{"compound": "bare Ru(0001) slab", "system": "reaction C2F3O2* → C2F3O* + O* at a full inhibitor layer of CF3COOH (bound by CF3COOH → C2O2F3* + ½ H2; 6.3 per nm²), 1.57 nm² of surface per supercell", "method": "optB88-vdW//r2SCAN+rVV10", "remark": "r2SCAN+rVV10 missed its lab check on layers' densities and losses; the products may lie far above their lowest places", "reaction energy with products adsorbed [eV]": 0.90}
{"compound": "HBr decomposition (HBr* → Br* + H*) over N-modified Mo(110) with 8.0 N adatoms per nm²", "system": "slab area 1.12 × 10⁻¹⁴ cm² per cell", "method": "RPBE//rev-vdW-DF2", "remark": "not checked against measurements", "ΔE_rxn (species adsorbed separately) [eV]": -0.82}